Calculated properties

Ag15AlSn7TcSe8S16 (space group P1); r2SCAN+rVV10; largest atomic moment: 3.05 μB; magnetisation: 0.00 T; lead of parallel spins over the best other order: -4 meV per magnetic atom
Zn36SiSe35 (space group P31m); r²SCAN; density: 5.22 g/cm³; energy above competing phases: 37 meV/atom; cohesive energy: 2.82 eV/atom; states at Fermi level: 0.00 per eV per atom
KB3CN2 (space group Cmcm); r²SCAN; calculated band gap: 0.72 eV
Na3Au (space group Cmcm); r2SCAN+rVV10; volume: 26.7 Å³ per atom
Ti2TaV3C4 (space group R-3m); r²SCAN; shear modulus: 151 GPa; Young's modulus: 375 GPa
Zr9Sn3C8 (space group R-3m); r²SCAN; volume: 15.3 Å³ per atom
InGeAsO6 (space group P42nm); r2SCAN+rVV10; formation energy: -1.62 eV per atom
Ni6Ge3Sb (space group Pmc21), (010) facet; PET-MAD, on structures that it relaxed and DFT didn't (remark: on (010)); barrier to splitting gaseous H2 by a learned potential, which relaxed the structures: 0.00 eV
Nd4Sm2O9 (space group C2/m); r²SCAN; volume: 15.6 Å³ per atom
Y3GaS6 (space group Cmc21); r²SCAN; volume: 22.9 Å³ per atom
CdInBr3 (space group Pnma); G0W0 with the Wannier-Mott model (from r2SCAN) (remark: with the binding by the Wannier-Mott model); calculated optical gap by G0W0 and the Bethe-Salpeter equation: 3.33 eV; energy of the lowest direct exciton by G0W0 and the Bethe-Salpeter equation: 3.42 eV
NiPt3 (space group R-3m); r²SCAN; density: 18.56 g/cm³; energy above competing phases: 27 meV/atom; cohesive energy: 5.50 eV/atom; states at Fermi level: 0.91 per eV per atom